{"formula": "praseodymium metaphosphate (PrP3O9)", "sg": "C2221", "xc": "r2SCAN", "remark": "4f levels left out", "E_hull [meV/atom]": 0.0, "D_calc [g/cm^3]": 3.52}
{"formula": "CdGe2O5", "sg": "P-1", "xc": "r2SCAN", "E_hull [meV/atom]": 7, "E_coh [eV atom⁻¹]": 4.58, "D_calc [g/cm^3]": 6.24}
{"formula": "MnCaF5", "sg": "C2/c", "xc": "r²SCAN+U", "E_hull [meV/atom]": 0.0, "D_calc [g/cm^3]": 3.11}
{"formula": "Sr3Te4O11", "sg": "P-1", "xc": "r2SCAN", "E_hull [meV/atom]": 0.0, "E_coh [eV atom⁻¹]": 4.50, "D_calc [g/cm^3]": 5.22, "formation energy with SOC [eV atom⁻¹]": -1.951}